Computed values

When randomly distributed C interstitials in CoSi$_{2}$ (#225) (c = 5.8/100 per lattice site, initialized at the position found in a DFT site search) is calculated with r2SCAN on PBEsol geometries (remark: the interstitials may not be on their most stable site), the change in energy per interstitial if begun instead on the site that a learned potential chose is 0.23 eV and the per-interstitial energy change on starting instead near Co sites, with the Co atoms moved between the sites is 0.26 eV.